Computed values

We ran hybrid DFT (HSE06) on P on Hf's site in monoclinic HfO2 in P21/c (charge 0, spin 1/2, about C1 symmetry, nucleus: Hf with 7 O at 2.03 to 2.23 Å, 3.44 Å from the atom with the most spin) (remark: this charge is never the stable one; the isotropic part lacks core polarization) and found that its isotropic ¹⁷⁷Hf hyperfine coupling a is 13.9 MHz and its axial ¹⁷⁷Hf hyperfine coupling b (A∥ = a + 2b) is 1.64 MHz.